Simulation summary

An O atom (bonded to 3 Ga at 1.88 to 1.93 Å) in low-density amorphous InGaZnO4 (5.53 g/cm³) (melt-quench model no. 7, without defects) was studied in r²SCAN with semicore states (remark: such values missed their lab check; a learned potential made the glass), where its C_Q (e²qQ/h) of ¹⁷O equals 5.14 MHz.